pristine (110) surface of rutile GeO2, ordered monolayer of the alcohol C4H10O (R-OH → RO* + H*, R = butyl, H* on a surface anion), 1-molecule cell, 2.8 molecules/nm² by r2SCAN+rVV10 on rev-vdW-DF2 geometries (remark: this kind of calculation missed its lab check; sensitive to the slab's thickness; such changes were mostly too negative) -> surface-dipole contribution to the work function change on coating (vacuum-level step, no band bending) -1.69 eV
Ti adatom on Pt(100) by r2SCAN+rVV10 (remark: this method missed its lab check on metal adatoms; one such structure, met by chance) -> Ead from the free atom, after surface incorporation or rearrangement -7.821 eV
α-cristobalite SiO2(101) with a single-silanol surface concentration of 4.9 × 10¹⁴ cm⁻², reaction Ta-O-H* + SiH(NMe2)3 → Ta-O-SiH(NMe2)2* + HNMe2 (next cycle's ligand exchange; following O-H* + TaCl5 → O-TaCl4* + HCl and then O-TaCl4* + H2O → O-TaCl3(OH)* + HCl and then O-TaCl3(OH)* + H2O → O-TaCl2(OH)2* + HCl and then O-TaCl2(OH)2* + H2O → O-TaCl(OH)3* + HCl and then O-TaCl(OH)3* + H2O → O-Ta(OH)4* + HCl; the grafted Ta is bonded to one O and one OH of the surface), periodic cell with a 1.63 nm² cross section by rev-vdW-DF2//r2SCAN+rVV10 (remark: r2SCAN+rVV10 missed its lab check on barriers; a barrierless path may exist; a higher saddle may lie on the way; the saddle covers only a later part of the step; the saddle covers only part of the step) -> reverse activation barrier Ea,r with respect to the adsorbed products 0.49 eV
monoclinic CoGe [C2/m], averaged over orientations, single crystal with fully diffuse surfaces by RPBE + a Boltzmann size-effect model (remark: not checked against measurements; its bulk resistivity comes from a calculation that missed its lab check) -> 295 K resistivity of a 5 nm-thick film 59.3 μΩ-cm, 295 K resistivity of a 10 nm-thick film 47.4 μΩ-cm, 295 K resistivity of a 20 nm-thick film 41.1 μΩ-cm, 295 K resistivity of a 50 nm-thick film 37.5 μΩ-cm
Ir in place of one Si atom 0.4 Å below the Si-terminated TaSi2(10-12) surface by BEEF-vdW on rescaled rev-vdW-DF2 geometries (remark: the same calculation in rev-vdW-DF2 missed its lab check on pure metals) -> Ir-for-Si substitution energy vs. solid iridium and silicon 0.83 eV, segregation energy E_seg with respect to the same type of site at a depth of 4.2 Å (negative if this site is favoured) -0.43 eV
the second transition state in the aqueous cleavage of the Si-O bond of Si(OH)2F-OSi(OH)3 (a cluster model of SiO2) by HF, no further explicit waters, etchant at 1 mol/L, associative path; at this point: Si-O breaks and H transfer by ωB97M-V/SMD//B3LYP-D4 -> Si-O WBO (bond to leaving group) 0.39, charge of the central Si in Knizia's intrinsic atomic orbital scheme 2.02 e, IAO charge on the leaving O -0.97 e
gaseous Fe(acac)3, name: tris(acetylacetonato)iron by binary-encounter-Bethe (BEB) theory on G0W0 levels//ωB97X-D3(BJ) (remark: not checked against measurements) -> total cross section for ionization by electron impact at 10 eV 0.976 Å², total cross section for ionization by electron impact at 12 eV 2.79 Å², total cross section for ionization by electron impact at 15 eV 7.24 Å², total cross section for ionization by electron impact at 20 eV 17.9 Å², total cross section for ionization by electron impact at 30 eV 33.8 Å², total cross section for ionization by electron impact at 50 eV 48.0 Å²
a Ga vacancy near the interface of SiO2 on the polar faces of Al0.25Ga0.75N, 5.8 Å into the Al0.25Ga0.75N from interface 1, the metal face, (0001), of Al0.25Ga0.75N against SiO2, at a site bonded to 4 N by DFT-r2SCAN (remark: one site in one model; the defect moves or rebonds away from this site; not converged with the cell's size; an unsure charge correction; a broken-symmetry spin state; the same calculation in HSE06 missed its lab check) -> effective electron correlation energy, U_eff, of the defect in charge state +2 -0.10 eV